Calculated properties

(100) tetragonal Y4CS3 surface (space group I4/mmm, No. 139), film thickness 8.1 Å
functional: r²SCAN
remark: doubtful
D(E) averaged from about 0.2 eV below to about 0.2 eV above EF: 0.241 states/eV per atom

SrSb2 (space group P21/m), (010) surface, 8.7 Å film
functional: GGA-PBEsol
D(E) averaged from about 0.2 eV below to about 0.2 eV above EF: 0.290 states/eV per atom

Sc2Zr2Ag (space group I4/mmm)
functional: HSE
D(E) averaged from about 0.2 eV below to about 0.2 eV above EF: 1.177 states/eV per atom

(010) orthorhombic Ta3V2Mo3 surface (space group Immm, No. 71), film thickness 11.2 Å
functional: GGA-PBEsol
D(E) averaged from about 0.2 eV below to about 0.2 eV above EF: 0.940 states/eV per atom

(10-10) hexagonal Sc6IrAs2 surface (space group P-62m, No. 189), film thickness 12.6 Å
functional: r²SCAN+D3(BJ)-ATM+SOC
D(E) averaged from about 0.2 eV below to about 0.2 eV above EF: 1.022 states/eV per atom

UBi2 (space group P4/nmm), (101) surface, 7.9 Å film
functional: rVV10
remark: not the ground state; doubtful
D(E) averaged from about 0.2 eV below to about 0.2 eV above EF: 1.403 states/eV per atom
spin polarization near the Fermi level: 0.66 %
maximum atom-resolved spin moment: 2.380 Bohr magnetons

(110) cubic TiCoNiGa surface (space group F-43m, No. 216), film thickness 8.2 Å
functional: GGA-PBEsol
D(E) averaged from about 0.2 eV below to about 0.2 eV above EF: 0.813 states/eV per atom
maximum atom-resolved spin moment: 0.000 Bohr magnetons

(100) tetragonal ZrPd3 surface (space group I4/mmm, No. 139), film thickness 4.0 Å
functional: r²SCAN+rVV10
D(E) averaged from about 0.2 eV below to about 0.2 eV above EF: 0.726 states/eV per atom

NiCu2Al2, (0001)-oriented film, thickness t ≈ 10 Å (ordered-cell indices), In substitution at the outermost Al sites
functional: GGA-PBEsol
D(E) averaged from about 0.2 eV below to about 0.2 eV above EF: 0.622 states/eV per atom

(100) orthorhombic ordered W0.25Mo0.75C surface (space group Pmn21, No. 31), film thickness 4.3 Å
functional: HSE
D(E) averaged from about 0.2 eV below to about 0.2 eV above EF: 0.443 states/eV per atom

(010) orthorhombic Y2PdCuAl4 surface (space group Amm2, No. 38), film thickness 8.5 Å
functional: r²SCAN
D(E) averaged from about 0.2 eV below to about 0.2 eV above EF: 0.541 states/eV per atom

(11-20) hexagonal InGa4Bi surface (space group P6/mmm, No. 191), film thickness 4.7 Å
functional: PBEsol+D3
remark: doubtful
D(E) averaged from about 0.2 eV below to about 0.2 eV above EF: 0.429 states/eV per atom

(101) tetragonal RuCuAl4 surface (space group P4/mmm, No. 123), film thickness 6.7 Å
functional: r²SCAN
remark: doubtful: the k-mesh, or the interpolation on it, may be too coarse
D(E) averaged from about 0.2 eV below to about 0.2 eV above EF: 0.491 states/eV per atom

(100) orthorhombic CoPt2Cu4 surface (space group Immm, No. 71), film thickness 5.3 Å
functional: r²SCAN+rVV10
D(E) averaged from about 0.2 eV below to about 0.2 eV above EF: 0.441 states/eV per atom
spin polarization near the Fermi level: -21.92 %
maximum atom-resolved spin moment: 2.261 Bohr magnetons

tetragonal Ti2NbCN2 (space group I4mm, No. 107)
functional: GGA-PBEsol
D(E) averaged from about 0.2 eV below to about 0.2 eV above EF: 0.312 states/eV per atom
G_VRH: 199.7 GPa
Young's modulus E in the Hill approximation: 489.6 GPa
stiffness matrix element C11: 571.5 GPa
stiffness matrix element C12: 228.0 GPa
stiffness matrix element C13: 118.3 GPa

Ca2Ir2In, (100)-oriented film, thickness t ≈ 10 Å (ordered-cell indices), Y substitution at the outermost Ca sites
functional: r²SCAN
D(E) averaged from about 0.2 eV below to about 0.2 eV above EF: 0.479 states/eV per atom

monoclinic Pt5Ni4 (space group C2/m, No. 12)
functional: r²SCAN
D(E) averaged from about 0.2 eV below to about 0.2 eV above EF: 1.078 states/eV per atom
spin polarization near the Fermi level: -65.50 %
maximum atom-resolved spin moment: 0.973 Bohr magnetons

(111) cubic Fe2Rh6B surface (space group Fm-3m, No. 225), film thickness 8.9 Å
functional: HSE
D(E) averaged from about 0.2 eV below to about 0.2 eV above EF: 0.393 states/eV per atom
spin polarization near the Fermi level: 0.73 %
maximum atom-resolved spin moment: 3.800 Bohr magnetons

(100) tetragonal Cu5Zn2Al surface (space group I4/mmm, No. 139), film thickness 3.7 Å
functional: HSE
remark: doubtful
D(E) averaged from about 0.2 eV below to about 0.2 eV above EF: 0.212 states/eV per atom

Fe3Co2 (space group I4/mmm), (001) surface, 7.0 Å film
functional: BEEF-vdW
D(E) averaged from about 0.2 eV below to about 0.2 eV above EF: 1.313 states/eV per atom
spin polarization near the Fermi level: -74.97 %
maximum atom-resolved spin moment: 2.928 Bohr magnetons

(110) tetragonal Ru2RhNi2Al5 surface (space group P4mm, No. 99), film thickness 8.4 Å
functional: TM
D(E) averaged from about 0.2 eV below to about 0.2 eV above EF: 0.577 states/eV per atom

Y5Ir4In (space group P4/mmm), (110) surface, 9.4 Å film
functional: r²SCAN
remark: doubtful
D(E) averaged from about 0.2 eV below to about 0.2 eV above EF: 0.575 states/eV per atom

(100) monoclinic Y2RhSn surface (space group P21/m, No. 11), film thickness 5.8 Å
functional: r²SCAN+D3(BJ)
D(E) averaged from about 0.2 eV below to about 0.2 eV above EF: 0.779 states/eV per atom

(100) orthorhombic ordered Ta0.75Nb0.25P surface (space group Imm2, No. 44), film thickness 6.6 Å
functional: GGA-PBEsol
D(E) averaged from about 0.2 eV below to about 0.2 eV above EF: 0.569 states/eV per atom

(110) tetragonal Au3InSb2 surface (space group I4/mmm, No. 139), film thickness 8.4 Å
functional: HSE
remark: doubtful
D(E) averaged from about 0.2 eV below to about 0.2 eV above EF: 0.367 states/eV per atom

trigonal CeAl2Ge2 (space group P-3m1, No. 164)
functional: BEEF-vdW
D(E) averaged from about 0.2 eV below to about 0.2 eV above EF: 1.271 states/eV per atom
spin polarization near the Fermi level: 69.58 %
maximum atom-resolved spin moment: 0.952 Bohr magnetons

tetragonal CaZn3Ga (space group I4mm, No. 107)
functional: HSE
D(E) averaged from about 0.2 eV below to about 0.2 eV above EF: 0.348 states/eV per atom

(010) monoclinic Nb3WMo2 surface (space group Cm, No. 8), film thickness 4.8 Å
functional: optB88-vdW
D(E) averaged from about 0.2 eV below to about 0.2 eV above EF: 1.022 states/eV per atom

(10-11) trigonal barium disilicide surface, film thickness 11.6 Å
functional: HSE
D(E) averaged from about 0.2 eV below to about 0.2 eV above EF: 0.309 states/eV per atom

V2IrC, (11-20) film, about 7 Å thick (on the ordered crystal's own axes), with Cu for the outermost Ir
functional: GGA-PBEsol
D(E) averaged from about 0.2 eV below to about 0.2 eV above EF: 0.828 states/eV per atom

(11-20) trigonal RhNi2Te6 surface (space group P-31m, No. 162), film thickness 6.7 Å
functional: GGA-PBEsol
D(E) averaged from about 0.2 eV below to about 0.2 eV above EF: 0.775 states/eV per atom

hexagonal CrMo2CN2 (space group P-6m2, No. 187)
functional: BLYP
D(E) averaged from about 0.2 eV below to about 0.2 eV above EF: 0.586 states/eV per atom